Calculated properties

At the r²SCAN level, As_{Mo} in D019 MoCo₃ (1 in every 6 substituted) shows a substitution energy of 0.53 eV. According to mBEEF, Co_{Fe} in HfFeAl₅ in P4/mmm (1 in every 4 substituted) (remark: doubtful: it includes the strain energy of another functional's geometry) has a substitution energy of -0.75 eV. At the HSE level, S_{Cl} (4-fold site) in KCdCl₃ in Imma (1 in every 18 substituted) shows a substitution energy of 2.77 eV. According to r2SCAN+D3(BJ), Sb_{Sn} (site 2 of 4) in TaSn₄S₆Se₄ in P3m1 (1 in every 12 substituted) has a substitution energy of 1.20 eV.